Simulation summary

With EAM (force field), we obtain for the (110) bcc tungsten surface (film thickness 6.7 Å) a γ_surf of 2.3 J m-2. When W (Im-3m) is measured, the mean surface energy is 2.9 J/m² (crystal-vapour). With rigid-ion Morse (force field), we obtain for the (001) pseudobrookite-type magnesium dititanate surface (film thickness 5.1 Å) a γ_surf of 1.4 J m-2. With LDA, we obtain for the (100) Te8Se surface (#5) (film thickness 3.7 Å) (remark: doubtful: it includes the strain energy of another functional's geometry) a γ_surf of 0.3 J m-2. With MACE-MPA-0 (machine-learned potential), we obtain for the (11-20) surface of MgZnSe2 (P3m1) (6.2 Å film) a γ_surf of 0.4 J m-2. Calculations on the (110) surface of Ba2YTaO6 (Fm-3m) (11.9 Å film) with revPBE (remark: doubtful: it includes the strain energy of another functional's geometry) yield a γ_surf of 1.2 J m-2. With PBEsol, we obtain for the (100) CeNi2Ge2 surface (#139) (film thickness 4.1 Å) a γ_surf of 1.5 J m-2. Calculations on the (010) WMoC2S2 surface (#8) (film thickness 3.7 Å) with LDA yield a γ_surf of -0.1 J m-2. Calculations on the (111) CaCd3 surface (#221) (film thickness 13.2 Å) with PBEsol yield a γ_surf of 0.6 J m-2. Calculations on the (100) surface of CaSc2CO2 (I4/mmm) (3.9 Å film) with SevenNet-0 (machine-learned potential) yield a γ_surf of 0.7 J m-2. Calculations on the (110) zinc-blende gallium bismuthide surface (film thickness 11.2 Å) with PET-MAD-S 1.6 (machine-learned potential) yield a γ_surf of 0.4 J m-2. Calculations on the (001) surface of monoclinic HfO2 (P21/c) (7.9 Å film) with SevenNet-l3i5 (machine-learned potential) yield a γ_surf of 1.2 J m-2. Calculations on the (100) Si2CN4 surface (#41) (film thickness 5.5 Å) with non-SCC DFTB (tight binding) yield a γ_surf of 0.7 J m-2. Calculations on the (111) Rb2SbCl6 surface (#225) (film thickness 11.7 Å) with optB88-vdW (remark: doubtful: it includes the strain energy of another functional's geometry) yield a γ_surf of 0.2 J m-2. Calculations on the (11-20) surface of VNbC2 (P-6m2) (5.9 Å film) with PBEsol yield a γ_surf of 2.7 J m-2. With PW91, we obtain for the (100) Zn6SeTe5 surface (#5) (film thickness 12.7 Å) (remark: doubtful: it includes the strain energy of another functional's geometry) a γ_surf of 0.3 J m-2. Calculations on the (010) B4N3P surface (#8) (film thickness 4.1 Å) with PET-OMat-S (machine-learned potential) yield a γ_surf of 1.5 J m-2. Calculations on the (001) RuIr surface (#59) (film thickness 4.7 Å) with PBE yield a γ_surf of 3.5 J m-2. Calculations on the (100) surface of RuPtGeSi (P21) (9.6 Å film) with PBE yield a γ_surf of 0.8 J m-2. With MACE-MPA-0 (machine-learned potential), we obtain for the (100) C54 titanium digermanide surface (film thickness 3.7 Å) a γ_surf of 1.4 J m-2. Calculations on the (110) In2PAs surface (#122) (film thickness 8.4 Å) with LDA (remark: doubtful: it includes the strain energy of another functional's geometry) yield a γ_surf of 0.7 J m-2. With LAK, we obtain for the (11-20) HgZnSSe surface (#156) (film thickness 8.1 Å) (remark: doubtful: it includes the strain energy of another functional's geometry) a γ_surf of 0.3 J m-2. Calculations on the (110) pyrite-type zinc diselenide surface (film thickness 8.8 Å) with PET-OMat-S (machine-learned potential) yield a γ_surf of 0.3 J m-2. With LDA, we obtain for the (100) surface of YTaO4 (P21) (15.3 Å film) (remark: doubtful: it includes the strain energy of another functional's geometry) a γ_surf of 1.4 J m-2. Calculations on the (110) surface of zinc-blende GaAs (F-43m) (8.2 Å film) with PET-MAD-S 1.6 (machine-learned potential) yield a γ_surf of 0.7 J m-2. Experimentally, the (110) surface of GaAs (F-43m) has a surface energy of 0.86 J/m² (zinc-blende, (110) face).